Within LDA, the (0001) surface of alpha-Ga2O3 in R-3c (4.5 Å film) is found to have a specific surface energy of 1.63 J/m2.